Task: estimate the r²SCAN result for Na3WN3 (space group Cc) (+1.5% biaxial strain in the (010) plane, other dimensions held) (remark: doubtful).
Answer: hole mass (harmonic mean over directions) 3.200 m_e

Q: What does GGA-PBE give for O4SiTi (space group Cmmm) (+0.5% (010) biaxial strain)?
A: The hole mass (harmonic mean over directions) is 1.902 m_e, the energy relative to the unstrained cell is 1.060 meV/atom and the mean in-plane stress, positive in tension is 3.550 GPa.

Task: estimate the mBJ result for 33R-CSi (space group R3m) (uniaxial strain ∥ [1-100]: -3%).
Answer: hole mass (harmonic mean over directions) 0.646 m_e
When unstrained CSi (α, hexagonal, P63mc) is measured, the hole mass is 1 m_e.

Q: What does rev-vdW-DF2 give for h-BN (space group P6_3/mmc) (uniaxial strain ∥ [11-20]: +1.6%) (remark: doubtful)?
A: The hole mass (harmonic mean over directions) is 0.978 m_e.

Task: estimate the GGA-PBE result for ordered Sn0.5Ge0.5N (space group Ima2) (+1% equibiaxial strain in (001), other strain components zero).
Answer: hole mass (harmonic mean over directions) 0.667 m_e, energy relative to the unstrained cell 1.858 meV/atom and mean in-plane stress, positive in tension 2.265 GPa

Task: estimate the GGA-PBE result for LaY2LuO6 (lanthanum yttrium lutetium oxide) (space group Pm) (remark: doubtful).
Answer: hole mass (harmonic mean over directions) 1.058 m_e

Task: estimate the GLLB-SC result for a two-dimensional crystal of PtS2Se2Zr.
Answer: hole mass (harmonic mean over directions) 0.616 m_e

Task: estimate the vdW-DF-cx result for Rb3PBr6 (space group Fm-3m).
Answer: hole mass (harmonic mean over directions) 0.810 m_e

Task: estimate the GGA-PBEsol result for Na2Si2Se5 (space group Cmcm) (-2.25% biaxial strain in the (100) plane).
Answer: hole mass (harmonic mean over directions) 0.733 m_e, energy relative to the unstrained cell 2.914 meV/atom and mean in-plane stress, positive in tension -0.696 GPa

Task: estimate the LDA result for willemite-II N4Si3 (shear strain of +1.12% between the [001] and [110] directions) (remark: doubtful).
Answer: hole mass (harmonic mean over directions) 1.253 m_e

Task: estimate the vdW-DF-cx result for KLiTaNbO6 (space group R3) (remark: doubtful).
Answer: hole mass (harmonic mean over directions) 2.845 m_e

Q: What does LDA give for YScGa4N6 (yttrium scandium gallium nitride) (space group Cm) (remark: doubtful)?
A: The hole mass (harmonic mean over directions) is 1.450 m_e.

Task: estimate the SCAN result for CsFeMo2O8 (cesium iron molybdenum oxide) (space group P-3m1) (remark: doubtful).
Answer: hole mass (harmonic mean over directions) 2.543 m_e

Q: What does GGA-PBEsol give for YGaAl2N4 (yttrium gallium aluminum nitride) (space group Pm) (in the InGaAl2N4 lattice)?
A: The hole mass (harmonic mean over directions) is 2.465 m_e.

Task: estimate the r²SCAN+D4 result for Bi5SbSe4Te5 (space group Cm).
Answer: hole mass (harmonic mean over directions) 0.141 m_e

Task: estimate the GGA-PBE result for TlTaO4 (thallium tantalum oxide) (space group Cmc2_1) (remark: doubtful).
Answer: hole mass (harmonic mean over directions) 3.685 m_e

Task: estimate the LAK result for pyrochlore Y2Ge2O7 (space group Fd-3m) (-1.2% uniaxial strain along [111]) (remark: doubtful).
Answer: hole mass (harmonic mean over directions) 1.609 m_e

Q: What does LDA give for ordered Sn0.2Si0.8C (space group Imm2) (+0.5% (001) biaxial strain)?
A: The hole mass (harmonic mean over directions) is 0.595 m_e.

Q: What does GGA-PBE give for Pb2ZrTiO6 (lead zirconium titanium oxide) (space group P4/mmm)?
A: The hole mass (harmonic mean over directions) is 0.446 m_e.

Q: What does GGA-PBE give for Ba2AlTaO6 (barium aluminum tantalum oxide) (space group P4/mmm) (remark: doubtful)?
A: The hole mass (harmonic mean over directions) is 1.429 m_e.

Q: What does GGA-PBE give for CdZnS2 (space group P-4m2)?
A: The hole mass (harmonic mean over directions) is 0.328 m_e.

Task: estimate the mBJ result for K2MgPbO4 (potassium magnesium lead oxide) (space group F-43m) (remark: doubtful).
Answer: hole mass (harmonic mean over directions) 7.779 m_e

Q: What does GGA-PBE give for HfSi2O6 (space group C222) (+1.5% shear strain between [001] and [100]) (remark: doubtful)?
A: The hole mass (harmonic mean over directions) is 2.027 m_e.

Task: estimate the GGA-PBE result for ordered W0.5Mo0.5S2 (space group P-3m1).
Answer: hole mass (harmonic mean over directions) 0.758 m_e